First-principles data

With r2SCAN, we obtain for an O atom (neighbours Ga at 1.86 Å (which has 4 O), Ga at 1.88 Å (3 O), Ga at 1.95 Å (5 O); 2.89 Å from the defect) at an O vacancy holding one H (charge 0; as H on metal; the missing O was bonded to 3 Ga; nearest metals Ga at 1.7 Å, Ga at 2.5 Å, Ga at 2.7 Å, Ga at 3.2 Å and Ga at 3.7 Å) in non-crystalline Ga₂O₃ (remark: a learned potential made the glass; this form is never the stable one in HSE06) a s contribution to the local spin moment in the PAW sphere of 0.009 electrons and a p spin population ρ_p inside the atom's PAW sphere of 0.047 electrons. With r2SCAN on an unrelaxed geometry taken from a crystal, we obtain for gaseous Ta(iPr-guan)(C5Me5)(NtBu) (from the P21/c crystal, 4 f.u. per primitive cell) an energy of the S = 3/2 state relative to the S = 1/2 state of 376 kJ/mol. Calculations on Os diffusion via vacancies in cobalt disilicide (CoSi₂) in Fm-3m (at a Co lattice site with a paired Co vacancy, rich limits bounded by the pure elements or by spontaneously forming vacancies, no competing compounds included) with r2SCAN (remark: this method missed its lab check; an upper bound; diffusion in real samples may be far faster) yield an activation energy of diffusion with equilibrium vacancies, Co-rich of 4.15 eV and an activation energy of diffusion with equilibrium vacancies, Si-rich of 2.92 eV. With RPBE on r2SCAN geometries, we obtain for Ir diffusion via vacancies in molybdenum monocarbide (MoC) in P-6m2 (occupying the Mo lattice site, associated with a missing Mo atom) (remark: not checked against measurements; activation energies built on it missed their lab check) an E_m along [001] of 3.40 eV, an upper bound on the barrier to 3D long-range migration, E_m of 3.67 eV and a highest saddle-point energy for solute jumps, relative to the most stable solute–vacancy pair of 1.68 eV. With r2SCAN, we obtain for N on Se's site in 2H-WSe2 in P63/mmc (net spin 1 μB at charge 0 and 0 μB at charge -1) (remark: such energies were too low in their lab check) a vertical luminescence energy for conduction-band electron capture, initial defect charge 0 of 0.83 eV, an E_opt (vertical), electron photoionization to the conduction band from charge -1 of 0.87 eV, a vertical emission energy for radiative hole capture at charge state -1 of 0.21 eV and a vertical photoionization energy for hole emission from charge state 0 of 0.25 eV. With DD-r2SCAN, we obtain for a Cu–Zn defect pair (Cuᵢ–Zn_Si) in silicon (Si) (net magnetization 2 μB (q = +1), 1 μB (q = 0)) (remark: the spin is unsure) a charge-state transition level (+/0) referenced to the VBM of 0.05 eV and a charge-state transition level (+/0) under the CBM of 1.09 eV. With optB86b-vdW on r2SCAN geometries, we obtain for Na solute in tantalum hemicarbide (Ta₂C) in P-3m1 (Δμ_i ≤ 0 and vacancy E_f ≥ 0 as the only bounds on the rich limits, no limits from other compounds) (remark: the same calculation in r2SCAN missed its lab check) an activation energy for Ta-vacancy-mediated diffusion at equilibrium under Ta-rich conditions, referenced to the most stable site of 8.05 eV and an activation energy for Ta-vacancy-mediated diffusion at equilibrium under C-rich conditions, referenced to the most stable site of 7.06 eV. Calculations on a C atom (in C6H16NSi; bonded to 3 H and C; one of 4 alike) of reacted SiH3(NiPr2) (split into C6H16ClNSi (with Cl from the slab, with no bond to the surface) and H (on Ge)) on chlorine-passivated Si₀.₅Ge₀.₅(100)-2×1 surface (one Cl on each dimer atom) (adsorbed at a surface density of 0.82 × 10¹⁴ per cm²) with PBEsol ΔSCF on r2SCAN+rVV10 geometries (remark: its lab check passed, but had no case like this; one random arrangement of the alloy; other products may be lower) yield a binding energy E_b of the carbon 1s level with respect to the vacuum level of the surface without adsorbates (calibrated to one measured line) of 289.61 eV. Calculations on a Ge dangling bond (backed by three O) after F addition, near the GeO₂/Ge(110) interface (at a depth of 2.0 Å in amorphous GeO₂ from interface 2) with HISS (remark: one site in one model; the site was built around H, so may be tight; a lower structure may be missing; not checked against measurements) yield a ΔE_pass (molecular F₂ reference, E_F at Ge midgap, negative if exothermic) of -4.58 eV and an energy of the passivation reaction consuming HF and liberating 1/2 H₂, for a Fermi level in the middle of the Ge gap (negative values exothermic) of -1.54 eV. With r2SCAN+rVV10, we obtain for Na and B co-doped wurtzite ZnO (4.17% and 4.17% of cation sites, respectively) (σ = 0, Zn₄₄Na₂B₂O₄₈ SQS (one configuration), lowest path found for P reversal of 48 f.u., no constraint on the path) (remark: not checked against measurements) an energy barrier for polarization reversal of 56.6 meV per formula unit. Calculations on a Cu–Ca defect pair (Cuᵢ–Ca_Al) in alpha-aluminum oxide (charge +1, spin 1/2, about C1 symmetry, nucleus: O with 1 Cu at 1.86 Å, 3 Al at 1.87 to 2.08 Å and 1 Ca at 2.31 Å, 1.86 Å from the atom with the most spin) with PBEsol on HSE06 geometries yield an isotropic hyperfine parameter a for ¹⁷O of -30.8 MHz, a ¹⁷O dipolar hyperfine coupling T (A∥ = a_iso + 2T) of -24.2 MHz, a quadrupolar coupling constant χ of oxygen-17 of -3.10 MHz and a Voronoi atomic spin population ρ of 0.141 electrons. With r2SCAN+rVV10, we obtain for antipolar orthorhombic (Pbca) HfO2 with Y on 6.25% of the cation sites and H on 3.12% of the anion sites (stress-free, one quasi-random Hf30Y2O62H2 cell) a Bader charge of Y (average) of 2.22 e, a Bader charge of Hf (average) of 2.72 e, a Bader charge of O (average) of -1.37 e and a Bader charge of H (average) of -0.66 e.